Calculated properties

With r2SCAN+rVV10, we obtain for the Cr interstitial in monoclinic As2Se3 (C2/m) (remark: a lower state may be missing) a unpaired electrons (charge +3) of 3, a unpaired electrons (charge +2) of 4, a unpaired electrons (charge -1) of 3, a local moment on the Cr atom (charge +3, in its PAW sphere) of 2.90 μB, a local moment on the Cr atom (charge +2, in its PAW sphere) of 3.32 μB and a local moment on the Cr atom (charge -1, in its PAW sphere) of 2.85 μB.
With CCSD(T)//ωB97X-D3(BJ), we obtain for the gas-phase dissociative ionization e⁻ + Hdmae → dmae + H⁺ + 2 e⁻ (parent molecule: 2-dimethylaminoethanol, dmae: 2-dimethylaminoethoxyl radical) a thermochemical threshold energy at 0 K of 18.10 eV.
Calculations on gaseous i-C3F7 (name: heptafluoroisopropyl radical) with ωB97M-V//ωB97X-D3(BJ) yield a C 2p share of the extra electron's orbital in the relaxed anion of 66 %, a F 2p share of the extra electron's orbital in the relaxed anion of 20 %, a C 2s share of the extra electron's orbital in the relaxed anion of 9 %, a share of the extra electron's orbital in the relaxed anion that lies outside the free atoms' occupied shells of 4 % and a root-mean-square radius of the extra electron's orbital in the relaxed anion of 1.4 Å.
Calculations on GaN:Sc (layered hexagonal, planarity enforced, 25% of all cation sites, alternate (0001) planes doped) (Ga36Sc12N48 periodic cell, no epitaxial constraint, relaxed lattice) with r2SCAN+rVV10 yield an effective coordination number of Ga of 4.1, a mean bond length of Ga of 2.008 Å, an effective coordination number of Sc of 4.5, a mean bond length of Sc of 2.091 Å, an effective coordination number of N of 4.2 and a mean bond length of N of 2.027 Å.